First-principles data

With DD-RSH-CAM, we obtain for Au on Nb's site in B-Nb2O5 (C2/c) a nearest-neighbour distance dNN of Au (neighbour: O), charge -4 of 1.97 Å and an Au dopant offset from the lattice site at q = -4 of 0.98 Å.
With r²SCAN, we obtain for a gold-for-dysprosium substitution in cubic Dy₂O₃ (24d site, 6-fold O coordination, mean distance 2.28 Å) (remark: this charge state isn't settled) a nearest-neighbour distance dNN of Au (neighbour: O), charge +3 of 2.02 Å and an Au dopant offset from the lattice site at q = +3 of 0.80 Å.
Calculations on the gold interstitial in C-type La₂O₃ with HSE (remark: this charge state isn't settled) yield a nearest-neighbour distance dNN of Au (neighbour: O), charge +5 of 2.03 Å, a nearest-neighbour distance dNN of Au (neighbour: O), charge +3 of 2.03 Å, a nearest-neighbour distance dNN of Au (neighbour: O), charge +1 of 1.98 Å and a nearest-neighbour distance dNN of Au (neighbour: O), charge -3 of 2.53 Å.
Calculations on the gold interstitial in cubic CeO₂ with HSE yield a nearest-neighbour distance dNN of Au (neighbour: O), charge +5 of 2.02 Å, a nearest-neighbour distance dNN of Au (neighbour: O), charge +3 of 2.01 Å, a nearest-neighbour distance dNN of Au (neighbour: O), charge +1 of 2.43 Å and a nearest-neighbour distance dNN of Au (neighbour: O), charge 0 of 2.44 Å.